DFT results

Q: What does GGA-PBEsol give for rock-salt CaSe [Fm-3m]?
A: The volume is 25 Å³/atom.

Task: estimate the HSE06@PBE result for hexagonal Ga$_{2}$PCl [P-6m2].
Answer: computed smallest direct gap 1.487 eV

Task: estimate the optB88-vdW result for rhombohedral TiSiC$_{2}$ [R3m].
Answer: mean electron effective mass 0.79 m_e

Task: estimate the GGA-PBEsol result for a two-dimensional structure of ZrS$_{2}$.
Answer: electron affinity 5.3 eV